DFT results

Formula; Space group; Method; aa component of the lattice thermal conductivity tensor at 300 K (phonon Boltzmann equation, DFT-HSE06) [W/m·K]; κ_L along b at 300 K (BTE, HSE06) [W/m·K]; Phonon thermal conductivity along c at 300 K from Boltzmann transport calculations with the HSE06 hybrid functional [W/m·K]; Cutoff MFP giving half of the total lattice thermal conductivity at 300 K by the BTE with the HSE06 hybrid functional [nm]; Average lattice thermal conductivity without isotope scattering at 300 K from the Boltzmann transport equation using HSE06 [W/m·K]; 4ph share of the total scattering rate of heat-carrying phonons at 300 K (HSE06 phonon BTE) [%]
AgZn2GaS4; I-42m; HSE06 hybrid DFT; 5.88; 5.88; 5.31; 136.5; 5.76; 22.6